{"compound": "tetragonal CuAl₂", "space_group": "I4/mcm, #140", "system": "yttrium diffusion by exchange with a vacancy, occupying the Al lattice site, associated with a missing Al atom", "method": "DFT (r2SCAN)", "remark": "this method missed its lab check; an upper bound", "activation energy of diffusion at a fixed vacancy concentration [eV]": 0.61}
{"compound": "cubic RuTi", "space_group": "Pm3̄m, #221", "system": "yttrium diffusion by exchange with a vacancy, occupying the Ti lattice site, associated with a missing Ti atom", "method": "RPBE on r2SCAN geometries", "remark": "the same calculation in r2SCAN missed its lab check; an upper bound", "activation energy of diffusion at a fixed vacancy concentration [eV]": 2.26}
{"compound": "orthorhombic RhSi", "space_group": "Pnma, #62", "system": "ruthenium diffusion by exchange with a vacancy, Rh sublattice, paired with V_Rh, lattice parameters b < a < c", "method": "optB86b-vdW on r2SCAN geometries", "remark": "the same calculation in r2SCAN missed its lab check", "activation energy of diffusion at a fixed vacancy concentration [eV]": 2.68}
{"compound": "cubic RuSi", "space_group": "Pm3̄m, #221", "system": "gallium diffusion by exchange with a vacancy, occupying the Si lattice site, associated with a missing Si atom", "method": "RPBE on r2SCAN geometries", "remark": "the same calculation in r2SCAN missed its lab check; may not be converged with the cell's size", "activation energy of diffusion at a fixed vacancy concentration [eV]": 1.75}
{"compound": "hexagonal Ti₃SiC₂", "space_group": "P6₃/mmc, #194", "system": "gold diffusion by exchange with a vacancy, occupying the Si lattice site, associated with a missing Si atom", "method": "optB86b-vdW on r2SCAN geometries", "remark": "the same calculation in r2SCAN missed its lab check", "activation energy of diffusion at a fixed vacancy concentration [eV]": 0.62}
{"compound": "cubic TaC", "space_group": "Fm3̄m, #225", "system": "yttrium diffusion by exchange with a vacancy, occupying the Ta lattice site, associated with a missing Ta atom", "method": "DFT (r2SCAN)", "remark": "this method missed its lab check", "activation energy of diffusion at a fixed vacancy concentration [eV]": 5.37}
{"compound": "cubic RuAl", "space_group": "Pm3̄m, #221", "system": "beryllium diffusion by exchange with a vacancy, occupying the Ru lattice site, associated with a missing Ru atom", "method": "RPBE on r2SCAN geometries", "remark": "the same calculation in r2SCAN missed its lab check; an upper bound", "activation energy of diffusion at a fixed vacancy concentration [eV]": 1.93}
{"compound": "W2C", "space_group": "P-31m", "system": "Ca migration by the vacancy mechanism, on W's site, paired with a vacancy of W", "method": "DFT (r2SCAN)", "remark": "this method missed its lab check", "activation energy of diffusion at a fixed vacancy concentration [eV]": 2.95}
{"compound": "orthorhombic IrSi", "space_group": "Pnma, #62", "system": "magnesium diffusion by exchange with a vacancy, Si sublattice, paired with V_Si, lattice parameters b < a < c", "method": "RPBE on r2SCAN geometries", "remark": "the same calculation in r2SCAN missed its lab check; an upper bound", "activation energy of diffusion at a fixed vacancy concentration [eV]": 0.90}
{"compound": "trigonal Ni₂Al₃", "space_group": "P3̄m1, #164", "system": "cobalt diffusion by exchange with a vacancy, occupying the Ni lattice site, associated with a missing Ni atom", "method": "optB86b-vdW on r2SCAN geometries", "remark": "the same calculation in r2SCAN missed its lab check", "activation energy of diffusion at a fixed vacancy concentration [eV]": 2.67}
{"compound": "TaB2", "space_group": "P6/mmm", "system": "Bi migration by the vacancy mechanism, on Ta's site, paired with a vacancy of Ta", "method": "DFT (r2SCAN)", "remark": "this method missed its lab check; the ideal crystal is unstable in this method", "activation energy of diffusion at a fixed vacancy concentration [eV]": 5.45}
{"compound": "MoP", "space_group": "P-6m2", "system": "Zn migration by the vacancy mechanism, on Mo's site, paired with a vacancy of Mo", "method": "DFT (r2SCAN)", "remark": "this method missed its lab check; a structure wasn't relaxed in its final electronic state; a saddle isn't fully relaxed", "activation energy of diffusion at a fixed vacancy concentration [eV]": 3.58}
{"compound": "ScAl", "space_group": "Pm-3m", "system": "Cr migration by the vacancy mechanism, on Sc's site, paired with a vacancy of Sc", "method": "PBEsol on r2SCAN geometries", "remark": "the same calculation in r2SCAN missed its lab check; the whole cell distorts, so it may depend on the cell's size; an upper bound", "activation energy of diffusion at a fixed vacancy concentration [eV]": 1.54}
{"compound": "orthorhombic Mo₂C", "space_group": "Pbcn, #60", "system": "silver diffusion by exchange with a vacancy, replacing molybdenum, paired with a molybdenum vacancy, with a < c < b", "method": "DFT (r2SCAN)", "remark": "this method missed its lab check", "activation energy of diffusion at a fixed vacancy concentration [eV]": 2.52}
{"compound": "hexagonal NbB₂", "space_group": "P6/mmm, #191", "system": "zirconium diffusion by exchange with a vacancy, occupying the Nb lattice site, associated with a missing Nb atom", "method": "optB86b-vdW on r2SCAN geometries", "remark": "the same calculation in r2SCAN missed its lab check", "activation energy of diffusion at a fixed vacancy concentration [eV]": 6.06}
{"compound": "VN", "space_group": "P-6m2", "system": "Ag migration by the vacancy mechanism, on V's site, paired with a vacancy of V", "method": "PBEsol on r2SCAN geometries", "remark": "the same calculation in r2SCAN missed its lab check; a structure wasn't relaxed in its final electronic state", "activation energy of diffusion at a fixed vacancy concentration [eV]": 2.46}